Computed values

Nb5Ga3 (I4/mcm), (101) surface, 9.0 Å film by BEEF-vdW => work function φ 4.21 eV
Sc2BiSbO8 (Cmmm), (010) surface, 10.4 Å film by MS1 => electron affinity 6.32 eV
Al5BN3As3 (No. 156), neutral Al vacancy defect (site 5 of 5), 48-atom supercell, referenced to the pure elements by DFT (PBEsol) => formation energy -0.43 eV
Al4BN4P (No. 8) by RPA@r2SCAN => formation energy from the elements -0.96 eV atom⁻¹
Sn2Si9C (No. 156), neutral Sn vacancy defect (next to 4 Si), 36-atom supercell, referenced to the pure elements by r2SCAN+SOC => formation energy 1.27 eV
TaMo3SeS5Te2 (No. 8) by rVV10 => mean atomic volume 21.2 Å3/atom
PtAu2 (No. 164) by DFT (r2SCAN) => unit-cell parameter a 2.851 Å, unit-cell parameter c 7.121 Å, density ρ 19.51 g/cm3, ⟨dNN⟩ 2.851 Å, smallest interatomic separation 2.851 Å
LiLuSe2 (No. 166) by hybrid DFT (HSE06) => GH 28.71 GPa, E_Hill 71.08 GPa, elastic stiffness c11 105.1 GPa, elastic stiffness c12 26.89 GPa, elastic stiffness c13 19.75 GPa, elastic stiffness c33 72.04 GPa
AuAlS2 (No. 84), neutral S vacancy defect, 32-atom supercell, referenced to the pure elements by DFT (r2SCAN) => formation energy 2.12 eV
Pt2AuZn (No. 123) by DFT (r2SCAN) => density of states within about 0.4 eV of the Fermi energy 0.376 states/eV per atom
WCrFe (Imma), Nb substituting for W, 1 in 12 by DFT (r2SCAN) => energy of substitution -0.23 eV
Hf5ZrMnZn5 (No. 44) by DFT (r2SCAN) => density ρ 10.84 g/cm3, ⟨dNN⟩ 2.783 Å, unit-cell parameter a 4.623 Å, unit-cell edge length b 13.82 Å, unit-cell parameter c 6.546 Å, average distance from Zr to its 14 nearest neighbors 3.020 Å
SnS2 (No. 141), Ru-on-Sn substitution, on 1 of 8 sublattice sites by PET-OMat-S+D3(BJ) (machine-learned potential) => energy of substitution 0.78 eV
Pt3Ni (No. 139), (100) surface, 7.7 Å thick by DFT (PBEsol) => surface formation energy 2.29 J/m^2
Y3BiTe2 (No. 12), (100) surface, 12.3 Å thick by DFT (PBEsol) => surface formation energy 0.44 J/m^2
BaCaRuAlO6 (No. 216) by DFT (r2SCAN) (remark: not the ground state) => GH 108.7 GPa, E_Hill 272.2 GPa, maximum local spin moment 1.695 μB, ν_VRH 0.252, aggregate compressional wave velocity VP 7.565 km s⁻¹, vt (polycrystal) 4.354 km s⁻¹
PuOI (P4/nmm), sheet, 2 layers by LDA+U => maximum local spin moment 5.181 μB
RbAg3Te2 (No. 164), neutral Ag vacancy defect, 36-atom host supercell by DFT (r2SCAN) => total spin magnetic moment of the cell 1 μB, maximum local spin moment 0.272 μB
Cs3RbS2 (No. 115), neutral Cs vacancy defect (site 3 of 3), 24-atom supercell, referenced to the pure elements by hybrid DFT (HSE06) (remark: doubtful: it includes the strain energy of another functional's geometry) => formation energy 2.93 eV
PdNiF2 (R-3m) by DFT (PBEsol) => bulk modulus B 53 GPa
MgAgF4 (P21/c) by DFT (r2SCAN) => calculated electronic band gap 0.00 eV
YZnPS (No. 166), two-dimensional crystal, 2-layer slab by HSE06+D3 => calculated electronic band gap 1.87 eV
Ba2SiTeS3 (No. 9) by SCAN (remark: doubtful: it includes the strain energy of another functional's geometry) => E_mix (ref. Ba2SiS4 and Ba2SiTe4, both Ama2) -11.47 meV per atom
MnFe6PtNi2 (No. 99), Co-on-Fe substitution (next to 4 Fe and 8 Ni), doped with 8.33% cobalt by DFT (r2SCAN) => density of states within about 0.4 eV of the Fermi energy 0.757 states/eV per atom, electron spin polarization in an energy window around EF -61.01 %, total spin magnetic moment of the cell 44.97 μB, maximum local spin moment 3.563 μB
FeCo2 (C2/m), (110) surface, 10.2 Å film by DFT (r2SCAN) => work function φ 4.23 eV
Ta2WMoC4 (No. 156) by r2SCAN+D3(BJ)-ATM+SOC => density of states within about 0.4 eV of the Fermi energy 0.468 states/eV per atom
ScIn6GaN8 (No. 12) by DFT (r2SCAN) => unit-cell parameter a 21.27 Å, unit-cell edge length b 3.242 Å, unit-cell parameter c 5.629 Å
Cd2Hg3Se3Te2 (No. 8), Br-on-Se substitution (site 3 of 3), on 1 of 9 sublattice sites by PBEsol+D3(BJ) (remark: doubtful: it includes the strain energy of another functional's geometry) => energy of substitution -0.16 eV
Ag4Sn (I4/m), (110) surface, 9.2 Å film by MS-PBEl => density of states within about 0.2 eV of the Fermi energy 0.292 states/eV per atom
Mg14GaSn (No. 38), neutral Mg vacancy defect (site 5 of 7), 32-atom supercell, referenced to the pure elements by DFT-LDA (remark: doubtful: it includes the strain energy of another functional's geometry) => formation energy 0.73 eV
NbMoAl6 (No. 12), (010) surface, 5.8 Å thick by DFT (PBEsol) => density of states within about 0.2 eV of the Fermi energy 0.365 states/eV per atom, maximum local spin moment 0.000 μB
Ti5IrGa2 (No. 139), neutral Ga-on-Ti antisite defect (next to 2 Ga, 4 Ir and 8 Ti), 32-atom host supercell by DFT (r2SCAN) => density of states within about 0.4 eV of the Fermi energy 0.787 states/eV per atom